Within RS-DDH, a substitutional As impurity at the O site (As_O) in cubic yttrium oxide (space group #206) (1-in-24 replacement) is found to have a calculated widest gap near the Fermi level of 2.599 eV, a calculated gap between filled and empty levels of 2.599 eV, a net spin moment of the cell of 1 μB and a largest spin moment on one atom of 0.304 μB. Measurements on undoped Y2O3 (Ia-3) find a band gap of 5.6 eV (approximate value). Zn substituting for Cd in CuCd2GaTe4 (space group I-42m) (1 in 8) was studied in DSH, where its calculated widest gap near the Fermi level equals 1.652 eV and its calculated gap between filled and empty levels equals 1.652 eV. A neutral Mo-on-Te antisite (Mo_Te) (site 1 of 3) in Mo₄S₅Te₃ (space group #6) (cell size N_atoms = 24) was studied in HSE06+D3(BJ), where its calculated widest gap near the Fermi level equals 0.622 eV, its calculated gap between filled and empty levels equals 0.622 eV, its net spin moment of the cell equals 2 μB and its largest spin moment on one atom equals 2.121 μB. Within HSE06 hybrid DFT, a neutral In-on-Ga antisite (In_Ga) (site 1 of 5) in a sheet of InGa₅TeSe₅ (cell size N_atoms = 36) is found to have a calculated widest gap near the Fermi level of 2.421 eV and a calculated gap between filled and empty levels of 2.421 eV. Within DD-r2SCANH, YSc4In2N7 (space group C2/m) is found to have a calculated widest gap near the Fermi level of 2.033 eV and a calculated gap between filled and empty levels of 2.033 eV. Within r2SCAN+D3(BJ)-ATM, a substitutional Ge impurity at the N site (Ge_N) (5-fold site) in K₂BC₃N₃ (space group #43) (1-in-12 replacement) (remark: doubtful) is found to have a calculated widest gap near the Fermi level of 0.996 eV. Within DFT (PBEsol), SrB2S4 (space group Cc) is found to have a calculated widest gap near the Fermi level of 2.487 eV and a calculated gap between filled and empty levels of 2.487 eV. Within HSE06 hybrid DFT, a substitutional Pb impurity at the Sc site (Pb_Sc) in CaScAuTe₃ (space group #11) (1-in-4 replacement) is found to have a calculated widest gap near the Fermi level of 0.676 eV and a calculated gap between filled and empty levels of 0.000 eV. Si substituting for Sb in Ga4P3Sb (space group P1) (1 in 4) was studied in r2SCAN meta-GGA, where its calculated widest gap near the Fermi level equals 0.641 eV and its calculated gap between filled and empty levels equals 0.000 eV. Tl₂SeBr₆ (space group #87) was studied in DSH, where its calculated widest gap near the Fermi level equals 3.233 eV and its calculated gap between filled and empty levels equals 3.233 eV. A substitutional F impurity at the O site (F_O) (6-fold site) in BaTi₂Nb₂O₆ (space group #65) (1-in-18 replacement) was studied in HSE06 hybrid DFT, where its calculated widest gap near the Fermi level equals 0.208 eV and its calculated gap between filled and empty levels equals 0.000 eV. A neutral Ga vacancy (next to 4 P) in In2Ga2P3As (space group Amm2) (32-atom cell) was studied in r2SCAN meta-GGA, where its calculated widest gap near the Fermi level equals 1.088 eV and its calculated gap between filled and empty levels equals 0.000 eV. Within HSE06 hybrid DFT, a neutral Pt vacancy defect (Vac_Pt) in Pt₂SSe (space group #115) (cell size N_atoms = 32) is found to have a calculated widest gap near the Fermi level of 0.802 eV and a calculated gap between filled and empty levels of 0.324 eV. A neutral Ga vacancy defect (Vac_Ga) in GaAl₄N₅ (space group #8) (cell size N_atoms = 50) was studied in r2SCAN50 (remark: doubtful), where its calculated widest gap near the Fermi level equals 3.615 eV. Fr4AuCl3 (space group Cmmm) was studied in HSE06 hybrid DFT, where its calculated widest gap near the Fermi level equals 3.615 eV and its calculated gap between filled and empty levels equals 3.615 eV. Ga₂NP (space group #8) was studied in r2SCAN+SOC, where its calculated widest gap near the Fermi level equals 0.266 eV and its calculated gap between filled and empty levels equals 0.266 eV. A neutral Ga vacancy defect (Vac_Ga) in GaAl₂P₃ (space group #186) (cell size N_atoms = 36) was studied in MVS (remark: doubtful: the moment doesn't fit the electron count, so bands are partly filled on this k-mesh), where its calculated widest gap near the Fermi level equals 1.453 eV and its calculated gap between filled and empty levels equals 0.000 eV. A neutral Te-on-Zn antisite (Te_Zn) (site 2 of 4) in Cd₂Zn₂Se₃Te (space group #6) (cell size N_atoms = 32) was studied in HSE06 hybrid DFT, where its calculated widest gap near the Fermi level equals 0.812 eV and its calculated gap between filled and empty levels equals 0.812 eV. Within HSE06 hybrid DFT, a neutral Ge vacancy defect (Vac_Ge) (site 1 of 2) in ZrTiGe₄O₁₂ (space group #5) (cell size N_atoms = 36) is found to have a calculated widest gap near the Fermi level of 1.601 eV, a calculated gap between filled and empty levels of 1.601 eV, a net spin moment of the cell of 2 μB and a largest spin moment on one atom of 0.525 μB. Within vdW-DF3-opt1, YCuOSe (space group #129) is found to have a calculated widest gap near the Fermi level of 1.204 eV and a calculated gap between filled and empty levels of 1.204 eV. Experiment gives it an optical gap of 2.58 eV (tetragonal, powder, direct, diffuse reflection). Ru substituting for Zn in kesterite Cu2ZnGeS4 (space group I-4) (1 in 4) was studied in HISS (remark: doubtful: the run may have ended in a false, metastable or unconverged electronic or spin state), where its calculated widest gap near the Fermi level equals 0.995 eV and its calculated gap between filled and empty levels equals 0.000 eV. Measurements on undoped Cu2ZnGeS4 (kesterite, I-4) find a band gap of 1.85 eV (direct). Within HSE06 hybrid DFT, a substitutional P impurity at the Te site (P_Te) in Be₂SeTe (space group #122) (1-in-16 replacement) is found to have a calculated widest gap near the Fermi level of 2.874 eV and a calculated gap between filled and empty levels of 0.000 eV. Sn2Sb2Se5 (space group P-3m1) was studied in HSE06 hybrid DFT (remark: doubtful: the k-points may have missed a band edge, or a crossing of bands), where its calculated widest gap near the Fermi level equals 0.407 eV and its calculated gap between filled and empty levels equals 0.407 eV. Within r2SCAN+SOC, Ga substituting for In in chalcopyrite CuInS2 (space group I-42d) (25% Ga) is found to have a calculated widest gap near the Fermi level of 0.536 eV and a calculated gap between filled and empty levels of 0.536 eV. In the lab, undoped CuInS2 (chalcopyrite, I-42d) shows a band gap of 1.53 eV (300 K). Within DD-PBE0, a substitutional Cu impurity at the Zn site (Cu_Zn) (next to 4 Se) in Zn₄SSe₃ (space group #115) (1-in-16 replacement) is found to have a calculated widest gap near the Fermi level of 1.722 eV and a calculated gap between filled and empty levels of 0.000 eV. Ba₃RhC₃N₃ (space group #176) was studied in HSE06 hybrid DFT, where its calculated widest gap near the Fermi level equals 0.985 eV and its calculated gap between filled and empty levels equals 0.985 eV. A neutral Zn vacancy defect (Vac_Zn) (site 3 of 6) in MgZn₆S₇ (space group #160) (cell size N_atoms = 42) was studied in r2SCAN meta-GGA (remark: doubtful: the moment doesn't fit the electron count, so bands are partly filled on this k-mesh), where its calculated widest gap near the Fermi level equals 2.494 eV and its calculated gap between filled and empty levels equals 0.000 eV. A substitutional Br impurity at the S site (Br_S) (site 1 of 3) in orpiment (arsenic trisulfide) (with 8.33% bromine) was studied in r2SCAN+D3(BJ)-ATM, where its calculated widest gap near the Fermi level equals 0.893 eV and its calculated gap between filled and empty levels equals 0.000 eV. Measurements on undoped As2S3 (monoclinic, P21/c) find a band gap of 2.5 eV. Within HSE06 hybrid DFT, gamma-copper molybdate (space group #2) (remark: doubtful: the run may have ended in a false, metastable or unconverged electronic or spin state) is found to have a calculated widest gap near the Fermi level of 3.288 eV and a calculated gap between filled and empty levels of 3.288 eV. Within r2SCAN meta-GGA, Cs₂Ni₃S₄ (space group #69) is found to have a calculated widest gap near the Fermi level of 1.147 eV and a calculated gap between filled and empty levels of 1.147 eV. Within HSE03, a substitutional Cd impurity at the Na site (Cd_Na) (5-fold site) in sodium manganese pyrophosphate (space group #2) (1-in-8 replacement) (remark: doubtful: the moment doesn't fit the electron count, so bands are partly filled on this k-mesh) is found to have a calculated widest gap near the Fermi level of 2.647 eV, a calculated gap between filled and empty levels of 0.000 eV, a net spin moment of the cell of 20 μB and a largest spin moment on one atom of 4.468 μB. Within DSH, Nb substituting for V in RbVN2 (space group Fd-3m) (25% Nb) is found to have a calculated widest gap near the Fermi level of 1.758 eV and a calculated gap between filled and empty levels of 1.758 eV.